Calculated properties

According to OFR2, rhombohedral MgSc2SiO6 (R-3, rhombohedral) (remark: doubtful) has a direction-averaged hole mass mh (harmonic mean) of 1.103 m₀.
At the PBEsol level, orthorhombic ordered Cd0.5Zn0.5Te (Pna21, orthorhombic) (-2.4% uniaxial strain along [001]) shows a direction-averaged hole mass mh (harmonic mean) of 0.182 m₀, a strain-induced change in total energy of 4.051 meV/atom and an axial stress under uniaxial loading (tensile positive) of -1.701 GPa.
At the rVV10 level, triclinic C10H7F2N3O (P-1, triclinic) (at 1 GPa) (remark: doubtful) shows a direction-averaged hole mass mh (harmonic mean) of 1.988 m₀.
At the HSE06 level, hexagonal CsSrCO3F (P-6m2, hexagonal) (-3% biaxial strain in the (11-20) plane, other dimensions held) (remark: doubtful) shows a direction-averaged hole mass mh (harmonic mean) of 2.039 m₀.
At the TPSS level, trigonal InAl2P2As (P3m1, trigonal) (on the lattice of GaAl2P2As) shows a direction-averaged hole mass mh (harmonic mean) of 0.299 m₀.
According to r2SCAN, post-perovskite MgSiO3 (+1.2% uniaxial strain along [100]) (remark: doubtful) has a direction-averaged hole mass mh (harmonic mean) of 1.181 m₀.
At the PBEsol level, rhombohedral GeTeF6 (R-3, rhombohedral) (at 5 GPa) shows a direction-averaged hole mass mh (harmonic mean) of 0.493 m₀.
At the r2SCAN level, orthorhombic ordered Cs0.5Rb0.5CuS0.5Se0.5 (Amm2, orthorhombic) (remark: doubtful) shows a direction-averaged hole mass mh (harmonic mean) of 0.595 m₀.
According to PBEsol, Cu2BiAlSe4 (I-42m) (remark: doubtful: the gap is so narrow that the bands may be inverted) has a direction-averaged hole mass mh (harmonic mean) of 0.525 m₀.
At the r2SCAN+rVV10 level, monoclinic Ge2H12Ga2N2 (P21/c, monoclinic) shows a direction-averaged hole mass mh (harmonic mean) of 1.364 m₀.
At the r2SCAN level, cubic SnO2 (Fd-3m, cubic) (+1.5% shear strain between [110] and [001]) (remark: doubtful) shows a direction-averaged hole mass mh (harmonic mean) of 3.603 m₀.
At the PBEsol level, AlN (Fm-3m) (-0.75% uniaxial strain along [001]) shows a direction-averaged hole mass mh (harmonic mean) of 0.627 m₀, a strain-induced change in total energy of 0.564 meV/atom and an axial stress under uniaxial loading (tensile positive) of -2.951 GPa.
At the r2SCAN level, InScB2N4 (I-42m) (remark: doubtful) shows a direction-averaged hole mass mh (harmonic mean) of 1.726 m₀.
According to PBEsol, orthorhombic NaSbO3 (Cmcm, orthorhombic) (+1% uniaxial strain along [010]) (remark: doubtful) has a direction-averaged hole mass mh (harmonic mean) of 1.465 m₀.
According to rVV10, HfZr3Se12 (Cm) (+3% uniaxial strain along [010]) has a direction-averaged hole mass mh (harmonic mean) of 0.459 m₀, a strain-induced change in total energy of 7.220 meV/atom and an axial stress under uniaxial loading (tensile positive) of 3.061 GPa.
According to rev-vdW-DF2, tetragonal SrMgPF (P4/nmm, tetragonal) (remark: doubtful) has a direction-averaged hole mass mh (harmonic mean) of 0.611 m₀.
At the r2SCAN level, wurtzite MgTe (P63mc, hexagonal) shows a direction-averaged hole mass mh (harmonic mean) of 0.507 m₀, a Voigt–Reuss–Hill shear modulus of 13.47 GPa, a Young's modulus (Voigt–Reuss–Hill average) of 36.12 GPa, a C11 of 57.08 GPa and a C12 of 30.95 GPa.
According to WC, rhombohedral Sr2CaB6O12 (R-3, rhombohedral) has a direction-averaged hole mass mh (harmonic mean) of 2.715 m₀.
According to r2SCAN, monoclinic Bi3SbV4O16 (P2, monoclinic) (+0.8% biaxial strain in the (100) plane) (remark: doubtful) has a direction-averaged hole mass mh (harmonic mean) of 1.376 m₀.
According to PBEsol, tetragonal Li10SiP2Se12 (P42mc, tetragonal) (+0.5% uniaxial strain along [100]) (remark: doubtful) has a direction-averaged hole mass mh (harmonic mean) of 1.726 m₀.
At the PBEsol level, monoclinic ordered In0.8Ga0.2P0.6As0.4 (Cm, monoclinic) (remark: doubtful: the gap is so narrow that the bands may be inverted) shows a direction-averaged hole mass mh (harmonic mean) of 0.060 m₀.
According to SCAN, orthorhombic Al4B3Sb7 (Imm2, orthorhombic) has a direction-averaged hole mass mh (harmonic mean) of 0.143 m₀.
According to TPSS, tetragonal LiYO2 (P4/nmm, tetragonal) (on the lattice of LiBiO2) (remark: doubtful) has a direction-averaged hole mass mh (harmonic mean) of 3.042 m₀.
At the optB88-vdW level, tetragonal Y2O2Te (I4/mmm, tetragonal) shows a direction-averaged hole mass mh (harmonic mean) of 0.442 m₀.
According to r2SCAN+rVV10, trigonal Hf2ZrS5Se (P3m1, trigonal) has a direction-averaged hole mass mh (harmonic mean) of 0.333 m₀ and a median optical transition energy E_med of 4.578 eV.
According to r2SCAN, a 2D sheet of GeSb2Te4 (-1% uniaxial strain along a shortest lattice vector) has a direction-averaged hole mass mh (harmonic mean) of 0.215 m₀.
At the SCAN level, Ba2In2O5 (C2/m) (remark: doubtful) shows a direction-averaged hole mass mh (harmonic mean) of 1.528 m₀.
At the r2SCAN level, monoclinic ordered ZnSe0.25Te0.5S0.25 (Cm, monoclinic) (-0.8% uniaxial strain along [001]) shows a direction-averaged hole mass mh (harmonic mean) of 0.341 m₀, a strain-induced change in total energy of 0.411 meV/atom and an axial stress under uniaxial loading (tensile positive) of -0.605 GPa.
At the PBEsol level, AgCd2AlS4 (Aem2) (remark: doubtful) shows a direction-averaged hole mass mh (harmonic mean) of 0.781 m₀.
According to PBEsol, Cu2ZnSiSSe3 (Cc) has a direction-averaged hole mass mh (harmonic mean) of 0.292 m₀ and a configurational energy relative to the ordered Cm structure containing 67% unlike pairs of 2.614 meV/atom.
At the LDA level, rhombohedral CBrN (R3m, rhombohedral) shows a direction-averaged hole mass mh (harmonic mean) of 1.327 m₀, a Voigt–Reuss–Hill shear modulus of 9.02 GPa, a Young's modulus (Voigt–Reuss–Hill average) of 23.20 GPa, a C11 of 18.26 GPa and a C12 of 7.46 GPa.
According to r2SCAN+D3(BJ)-ATM, C3H5N9 (P-1) (at 3 GPa) (remark: doubtful) has a direction-averaged hole mass mh (harmonic mean) of 4.426 m₀.